{"compound": "molybdenum", "space_group": "Im-3m, no. 229", "system": "decohesion at a (100) layer of interstitial hydrogen atoms, 10.07 H per nm² or 1 per primitive cell of the plane, neutral cell, cut between atomic planes 1.58 Å apart", "method": "r2SCAN meta-GGA", "remark": "r2SCAN probably overstates the clean faces' magnetism", "largest magnetic moment on any atom after rigid separation by 2.2 Å [μB]": 0.72, "largest site magnetic moment with the two halves moved rigidly far apart [μB]": 0.66}
{"compound": "gaseous MoO(Me-amd)2⁺", "system": "doublet, cation of: bis(N,N'-dimethylacetamidinato)oxomolybdenum", "method": "ωB97X-D3(BJ)", "r(Mo-O) [Å]": 1.638, "centre-to-ligand Mo–N distance [Å]": 2.073, "smallest N–Mo–N bond angle [deg]": 63, "largest N–Mo–N bond angle [deg]": 135, "smallest N–Mo–O bond angle [deg]": 112, "θ_max(N–Mo–O) [deg]": 113}
{"compound": "the gas-phase reaction SiMe4 + H2O → SiMe3(OH) + CH4", "method": "PBE0-D3(BJ)", "magnitude of the imaginary vibrational frequency at the first-order saddle point [cm⁻¹]": 1250, "d_TS(O-H), breaking bond [Å]": 1.225, "d_TS(Si-C), breaking bond [Å]": 2.266, "d_TS(C-H), forming bond [Å]": 1.357, "d_TS(Si-O), forming bond [Å]": 1.964}
{"compound": "Cl-Si(100)(2×1) with one Si-Cl bond on each dimer atom", "system": "one impact of a neutral 15 eV Ar atom, incident along the normal, aimed at a point 0.1 Å from the highest atom, which is Cl, on a line that passes 0.10 Å from Cl 1.9 Å above the top and 0.67 Å from Si at the top, slab at 0 K, depths below the host's highest atom, negative above it", "method": "r2SCAN molecular dynamics", "remark": "one trajectory, not a mean", "projectile's kinetic energy 1.3 fs into the simulation [eV]": 15.01, "projectile's kinetic energy 8.9 fs into the simulation [eV]": 14.95, "projectile's kinetic energy 16.6 fs into the simulation [eV]": 14.02, "projectile's kinetic energy 25.1 fs into the simulation [eV]": 8.12, "projectile's kinetic energy 29.6 fs into the simulation [eV]": 3.34, "projectile's kinetic energy 62.1 fs into the simulation [eV]": 0.40}
{"compound": "the gas-phase reaction Al(dmap)I2 → AlI2 + dmap", "system": "dmap: 1-dimethylamino-2-propoxide", "method": "a collision-limit estimate on CCSD(T)//PBE0-D3(BJ) with Lindemann falloff", "remark": "not checked against measurements", "common logarithm of an upper bound to k in s⁻¹ at 300 °C, N2 bath gas at 100 Pa": -33.4}
{"compound": "La-substituted Si site in an a-SiO2 stack with Mo(110) electrodes on both sides and 1.8 more O per square nanometre", "system": "3.9 Å from the electrode's outer plane at interface 1, in the amorphous SiO2, at a site bonded to 4 O, 8.9×10¹³ per cm²", "method": "r2SCAN meta-GGA", "remark": "one site in one model; the defect moves or rebonds away from this site", "Bader electrons gained by the electrode from the defect": -0.42, "nearest-neighbour distance of the La atom (La–O) [Å]": 2.2, "charge state of the La atom by Bader charge partitioning [e]": 2.20}
{"compound": "bare α-Al2O3(0001)", "system": "ordered monolayer of the amine C6H7N (R-NH2 → RNH2*, R = phenyl)", "method": "optB88-vdW on rev-vdW-DF2 geometries", "remark": "this kind of calculation missed its lab check", "optimal packing density among 2.56, 3.41 and 5.11 (lowest energy per molecule) [molecules/nm²]": 3.41}
{"compound": "polar orthorhombic (Pca21) Hf0.5Zr0.5O2 with La on 6.25% of the cation sites and compensating vacancies on 1.56% of the O sites", "system": "(001) film at -3% biaxial strain, one quasi-random Hf15Zr15La2O63 cell", "method": "GGA-PBEsol", "remark": "not checked against measurements", "calculated energy band gap (counting any defect levels) [eV]": 3.69}
{"compound": "copper dialuminide", "space_group": "I4/mcm, no. 140", "system": "Sn on the Al site (Sn_Al), rich limits set by the pure elements or spontaneous vacancies, ignoring other compounds", "method": "RPBE on r2SCAN geometries", "remark": "not checked against measurements", "dissolution energy of Sn from bulk Sn (Cu-rich) [eV]": 0.33, "dissolution energy of Sn from bulk Sn (Al-rich) [eV]": 0.56}
{"compound": "non-crystalline InGaZnO4 formed by cooling at 3 kelvin per picosecond", "system": "In atom (with a share of the trapped electrons; neighbours O at 2.10, 2.19, 2.22 and 2.27 Å; nearest metal Ga at 2.71 Å; 1.64 Å from the defect) at an O vacancy holding one H (charge -1; as H on metal; the missing O was bonded to 1 In and 2 Ga; nearest metals Ga at 1.6 Å, In at 1.6 Å, Ga at 2.2 Å, In at 3.1 Å and Ga at 3.6 Å)", "method": "r2SCAN meta-GGA", "remark": "a learned potential made the glass; metals trap two of the electrons, and in HSE06 such forms are almost never as stable as charge +1", "Δn_s in the atomic sphere relative to the same atom without the defect": 0.11}
{"compound": "amorphous SiO2 with 4.1 OH per nm²", "system": "reaction [C2H3O2]* + HfI4 → I* + [C2H3O2]HfI3 at a full inhibitor layer of acetic acid (bound by AcOH + OH* → C2H3O2* + H2O; 3.4 per nm²), less one molecule per cell,, 1.45 nm² cell", "method": "rev-vdW-DF2//r2SCAN+rVV10", "remark": "not checked against measurements; one patch of a glass that a learned potential made; the slab has a lower form", "apparent activation energy relative to the separated reactants [eV]": 0.50, "transition-state energy relative to the adsorbed state [eV]": 1.61, "overall reaction energy, separated reactants to separated products [eV]": 0.25}
{"compound": "V_O near the interfaces of a HfO2/SiO2 bilayer on Si(110)", "system": "0.9 Å into the amorphous HfO2 from interface 2, the first interface of SiO2 with HfO2, at a site bonded to 3 Hf", "method": "HSE06 hybrid DFT", "remark": "one site in one model; a lower structure may be missing; this method missed its lab check", "disproportionation energy U_eff for 2 D^q → D^(q+1) + D^(q−1), q = +1 [eV]": -0.29}